{"formula": "ScTl2BiS4", "sg": "P2/m", "case": "Cl substituting for S (6-fold site), 1 in 16", "xc": "MACE-MPA-0 (machine-learned potential)", "substitution energy [eV]": -0.86}
{"formula": "orthorhombic MgPb4S4Se (100) surface", "sg": "Imm2", "case": "8.1 Å film", "xc": "LDA", "surface energy [J/m2]": 0.62}
{"formula": "hexagonal Ru3Rh", "sg": "P-6m2", "case": "Ag(Ru) (site 3 of 5), 11.1% Ag", "xc": "LDA", "density of states within about 0.4 eV of the Fermi level [states/eV per atom]": 0.959}
{"formula": "Pb2SeTe", "sg": "I41/amd", "xc": "optB88-vdW", "onset of strong absorption (10 per μm) [eV]": 1.333, "reflectance at 589 nm [%]": 68.61, "refractive index at 589 nm": 6.000, "extinction coefficient at 589 nm": 5.239, "refractive index at 193 nm": 1.294, "extinction coefficient at 193 nm": 1.214}
{"formula": "orthorhombic LaPtAuGa2", "sg": "Cmme", "case": "Ni(Pt), 1 in 6", "xc": "PBEsol", "density of states within about 0.4 eV of the Fermi level [states/eV per atom]": 0.597}
{"formula": "BaIr", "sg": "R-3m", "xc": "HSE06", "net moment [μB/atom]": 0.40}
{"formula": "orthorhombic Zr2Co3Si4 (110) surface", "sg": "Cmce", "case": "7.2 Å film", "xc": "r²SCAN", "density of states within about 0.2 eV of the Fermi level [states/eV per atom]": 0.699}
{"formula": "tetragonal La14InAl", "sg": "P4/mmm", "xc": "r²SCAN", "density of states within about 0.4 eV of the Fermi level [states/eV per atom]": 1.319}
{"formula": "CdHg2Te3", "sg": "P3m1", "case": "neutral Hg vacancy (site 1 of 4), 36-atom cell, from the pure elements", "xc": "r2SCAN+D3(BJ)", "remark": "doubtful: it includes the strain energy of another functional's geometry", "defect formation energy [eV]": 1.79}
{"formula": "CaPdPtGe2", "sg": "I-4m2", "case": "Co substituting for Pd, 1 in 5", "xc": "r²SCAN", "density of states within about 0.4 eV of the Fermi level [states/eV per atom]": 0.470, "spin polarisation near the Fermi level [%]": -0.41, "net spin moment of the cell [μB]": 1.598, "largest spin moment on one atom [μB]": 1.471}
{"formula": "tetragonal Ti3Au5", "sg": "P4/mmm", "case": "Nb(Ti) (next to 10 Au), 16.7% Nb", "xc": "HSE06", "remark": "doubtful: the run may have ended in a false, metastable or unconverged electronic or spin state", "density of states within about 0.4 eV of the Fermi level [states/eV per atom]": 0.345, "spin polarisation near the Fermi level [%]": 11.69, "net spin moment of the cell [μB]": 4.371, "largest spin moment on one atom [μB]": 0.946}
{"formula": "K2CuCoH6", "sg": "P-3m1", "case": "(11-20) surface, 5.6 Å film", "xc": "HSE06", "calculated band gap [eV]": 2.42}